PBEsol gives MgZn3Ge4Te12 [Pm] (remark: doubtful: the cell and its end members may not have kept one structure) a mixing enthalpy with respect to Pm MgGeTe3 and Pm ZnGeTe3 of 4.139 meV per atom.
revTPSS gives MgZnGe2Te6 [Pm] (remark: doubtful: it includes the strain energy of another functional's geometry) a mixing enthalpy with respect to Pm MgGeTe3 and Pm ZnGeTe3 of 0.624 meV per atom.